Calculated properties

Calculations on the reaction tBuCOOH → C5H9O2* + H* (by C-H scission; tBuCOOH = pivalic acid) on bare Ru(0001) (1.01 nm² cell) with r²SCAN+rVV10 (remark: not checked against measurements) yield a reaction energy (from the separated reactants to the adsorbed products) of -1.12 eV.
Calculations on the surface reaction CC(O)O_ads → CO2_ads + C_ads over Mo(110) with RPBE//rev-vdW-DF2 (remark: not checked against measurements) yield a reaction energy (each species adsorbed separately) of -0.41 eV.
Calculations on the reaction O-Sn(NMe2)3* → O-SnH(NMe2)2* + MeN=CH2 (β-hydride elimination; following O-H* + Sn(NMe2)4 → O-Sn(NMe2)3* + HNMe2; the grafted Sn is bonded to one O of the surface) on α-cristobalite SiO2(101) with single silanols (one OH per surface Si) at 4.9 per nm² (1.63 nm² supercell) with RPBE//r²SCAN+rVV10 (remark: not checked against measurements; other bonds change too) yield a reaction energy (to the separated products) of 0.65 eV, a reaction energy (to the adsorbed products, before desorption) of 0.72 eV and a desorption energy of the gaseous product of -0.07 eV.